DFT results

Experiment gives CuGaTe2 (I-42d) a bulk modulus of 44 GPa (chalcopyrite). Within r2SCAN+rVV10, chalcopyrite CuGaTe2 (I-42d) is found to have a bulk modulus of 58 GPa.
Within r²SCAN, CaPd2GeSi (I4mm) is found to have a bulk modulus of 106 GPa.
Within r²SCAN, Ti4CuAuN2 (P-6m2) is found to have a bulk modulus of 178 GPa.
La4Pd3Au (Pmm2) was studied in r²SCAN, where its bulk modulus equals 70 GPa.
Within r2SCAN+U, Ag3Ni3TeO8 (C2/m) is found to have a bulk modulus of 114 GPa.
Within r²SCAN, Mg2TaAlB8 (P6/mmm) is found to have a bulk modulus of 194 GPa.
Within r²SCAN, La2PdAgZn4 (Amm2) is found to have a bulk modulus of 77 GPa.
Within r²SCAN, Ca3Ni2P3 (Cmcm) is found to have a bulk modulus of 80 GPa.